tetragonal Bi1 Fe2 Pt3 (No. 139); r²SCAN; E_form -0.29 eV atom⁻¹